Simulation summary

We ran DFT (r2SCAN) on La2Mn4RhB4 (Fmmm) and found that its average distance d_avg from Rh to the 4 nearest atoms is 2.236 Å.